HgZnSTe (space group P3m1) by SevenNet-0 (machine-learned potential) (remark: doubtful: the cell and its end members may not have kept one structure) => energy of mixing ΔE_mix (reference states: Zn2STe and Hg2STe, both in space group P3m1) -1.622 meV/atom